Calculations on the anatase polymorph of TiO₂ with 1 La and 1 Sb incorporated substitutionally at Ti sites for every 16 formula units (most stable configuration found, fully relaxed cell, P1 symmetry, ideal anatase axes with a ≤ b) with DFT (PBEsol) (remark: the same calculation in PBEsol on the r2SCAN+rVV10 structure missed its lab check; functionals give different space groups) yield an optical permittivity along a of 6.21, an optical permittivity along b of 6.23 and an optical permittivity along c of 5.72.
With DFT (PBEsol), we obtain for rutile TiO2 with 3 B for Ti and 1 interstitial B in 16 formula units (lowest arrangement found, stress-free, space group P1, the ideal rutile cell's axes a ≤ b) (remark: the same calculation in PBEsol on the r2SCAN+rVV10 structure missed its lab check; the rutile cell can't hold a distortion that may lower it) an optical permittivity along a of 6.10, an optical permittivity along b of 6.20 and an optical permittivity along c of 6.77.
Calculations on a rutile-based superlattice of TiO₂ and ZrO₂ layered parallel to the (101) plane (bilayer period of 3 + 1 cation planes, zero-stress P21/c phase, directions indexed as in ideal rutile) with DFT (PBEsol) (remark: the same calculation in PBEsol on the r2SCAN+rVV10 structure missed its lab check; the rutile cell can't hold a distortion that may lower it) yield an optical permittivity along a of 6.46, an optical permittivity along b of 6.65 and an optical permittivity along c of 7.60.
Calculations on the perovskite modification of PbTiO₃ ((111) film, in-plane biaxial strain of 0%, s.g. Cm, pseudocubic lattice vectors a ≤ b ≤ c) with DFT (PBEsol) (remark: the same calculation in PBEsol on the r2SCAN+rVV10 structure missed its lab check) yield an optical permittivity along a of 7.55, an optical permittivity along b of 7.55 and an optical permittivity along c of 7.10.
Calculations on Ruddlesden-Popper-type Ba₄Zr₃O₁₀ ((001) film, -2% biaxial strain, Cmce, axes of the ideal Ruddlesden-Popper cell with a ≤ b) with DFT-LDA (remark: the same calculation in PBEsol on the r2SCAN+rVV10 structure missed its lab check; the Ruddlesden-Popper cell can't hold tilts that may lower it) yield an optical permittivity along a of 4.75, an optical permittivity along b of 4.75 and an optical permittivity along c of 4.80.
Calculations on perovskite BaTiO3 with 1 Ga for Ti and 1 interstitial H in 8 formula units (lowest arrangement found, stress-free, space group P1, pseudocubic axes a ≤ b ≤ c) with DFT (PBEsol) (remark: the same calculation in PBEsol on the r2SCAN+rVV10 structure missed its lab check) yield an optical permittivity along a of 5.95, an optical permittivity along b of 5.71 and an optical permittivity along c of 5.56.
Calculations on perovskite SrHfO3 with 1 In for Hf and 1 Nb for Hf in 8 formula units (lowest arrangement found, stress-free, space group P-1, pseudocubic axes a ≤ b ≤ c) with DFT-LDA (remark: the same calculation in PBEsol on the r2SCAN+rVV10 structure missed its lab check) yield an optical permittivity along a of 4.54, an optical permittivity along b of 4.58 and an optical permittivity along c of 4.55.
Calculations on a perovskite superlattice with SrTiO₃ and SrHfO₃ layered parallel to the (110) plane (2/2 superlattice, fully relaxed, space group Pc, pseudocubic axes with a ≤ b) with PBEsol on r²SCAN+rVV10 geometries (remark: this method missed its lab check) yield an optical permittivity along a of 5.15, an optical permittivity along b of 5.15 and an optical permittivity along c of 4.88.
Calculations on perovskite BaTiO₃:Ta,N (1 Ta_Ti + 1 N_O per 8 f.u.) (most stable configuration found, fully relaxed, monoclinic Cm, pseudocubic a ≤ b ≤ c) with DFT (PBEsol) (remark: the same calculation in PBEsol on the r2SCAN+rVV10 structure missed its lab check) yield an optical permittivity along a of 6.04, an optical permittivity along b of 6.04 and an optical permittivity along c of 6.24.
Calculations on a (100) superlattice of anatase TiO2 and HfO2 (2 and 2 cation planes in turn, stress-free, space group Pmna, the ideal anatase cell's axes) with PBEsol on r²SCAN+rVV10 geometries (remark: this method missed its lab check; functionals give different space groups) yield an optical permittivity along a of 5.42, an optical permittivity along b of 5.23 and an optical permittivity along c of 5.06.
Calculations on perovskite BaTiO₃:Sr,Hf (2 Sr_Ba + 2 Hf_Ti per 8 f.u.) (SG Cm, 1 SQS, stress = 0, pseudocubic a ≤ b ≤ c) with DFT (PBEsol) (remark: the same calculation in PBEsol on the r2SCAN+rVV10 structure missed its lab check) yield an optical permittivity along a of 5.55, an optical permittivity along b of 5.55 and an optical permittivity along c of 5.26.
Calculations on a (110) superlattice of perovskite SrTiO3 and CaTiO3 (2 and 2 cation planes in turn, stress-free, space group P-1, pseudocubic axes a ≤ b) with DFT-LDA (remark: the same calculation in PBEsol on the r2SCAN+rVV10 structure missed its lab check) yield an optical permittivity along a of 6.31, an optical permittivity along b of 6.30 and an optical permittivity along c of 6.26.
Calculations on perovskite SrTiO₃:Ba,Hf (1 Ba_Sr + 1 Hf_Ti per 8 f.u.) (one quasi-random cell, stress-free, space group R3, pseudocubic axes a ≤ b ≤ c) with DFT (PBEsol) (remark: the same calculation in PBEsol on the r2SCAN+rVV10 structure missed its lab check) yield an optical permittivity along a of 5.78, an optical permittivity along b of 5.78 and an optical permittivity along c of 5.78.
With DFT (PBEsol), we obtain for Ba-site-substituted BaZrO₃ in the perovskite structure (1 Mg per 8 f.u.) (stress-free, space group Amm2, pseudocubic axes a ≤ b ≤ c) (remark: the same calculation in PBEsol on the r2SCAN+rVV10 structure missed its lab check) an optical permittivity along a of 4.84, an optical permittivity along b of 4.83 and an optical permittivity along c of 4.83.
With DFT (PBEsol), we obtain for Ruddlesden-Popper-type Ba₃Hf₂O₇ ((001) film at -2% biaxial strain, space group Ccce, the ideal Ruddlesden-Popper cell's axes a ≤ b) (remark: the same calculation in PBEsol on the r2SCAN+rVV10 structure missed its lab check) an optical permittivity along a of 4.55, an optical permittivity along b of 4.55 and an optical permittivity along c of 4.58.
With DFT (PBEsol), we obtain for (Bi, Na) co-doped BaZrO₃ perovskite (1 Bi and 1 Na on Ba sites per 8 f.u.) (lowest-energy configuration found, zero stress, space group Pm, pseudocubic axes with a ≤ b ≤ c) (remark: the same calculation in PBEsol on the r2SCAN+rVV10 structure missed its lab check) an optical permittivity along a of 5.01, an optical permittivity along b of 4.94 and an optical permittivity along c of 4.92.
With PBEsol on r²SCAN+rVV10 geometries, we obtain for Ba-site-substituted BaTiO₃ in the perovskite structure (4 Pb per 8 f.u.) (one quasi-random atomic arrangement, vanishing stress tensor, symmetry P42mc, pseudo-cubic axes a, b, c from shortest to longest) (remark: this method missed its lab check) an optical permittivity along a of 6.77, an optical permittivity along b of 6.77 and an optical permittivity along c of 6.12.
With PBEsol on r²SCAN+rVV10 geometries, we obtain for (Zn, Nb) co-doped BaTiO₃ perovskite (1 Zn and 2 Nb on Ti sites per 8 f.u.) (most stable configuration found, fully relaxed, monoclinic Cm, pseudocubic a ≤ b ≤ c) (remark: this method missed its lab check) an optical permittivity along a of 5.70, an optical permittivity along b of 5.61 and an optical permittivity along c of 5.61.
Calculations on an anatase TiO₂/GeO₂ (001) superlattice (alternating layers 5 and 1 cation planes thick, no external stress, I4̄m2 structure, ideal anatase setting with a ≤ b) with DFT (PBEsol) (remark: the same calculation in PBEsol on the r2SCAN+rVV10 structure missed its lab check) yield an optical permittivity along a of 6.34, an optical permittivity along b of 6.34 and an optical permittivity along c of 5.96.
With DFT (PBEsol), we obtain for rutile-phase TiO₂ containing 3 V and 1 Li in place of Ti atoms per 16 formula units (lowest-energy config. found, stress = 0, SG P1, ideal rutile axes, a ≤ b) (remark: the same calculation in PBEsol on the r2SCAN+rVV10 structure missed its lab check) an optical permittivity along a of 7.07, an optical permittivity along b of 7.08 and an optical permittivity along c of 8.17.